Calculated properties

When EuLi₄P₃ in P4/mmm is calculated with r2SCAN meta-GGA, the formation energy from the elements is -0.93 eV/atom.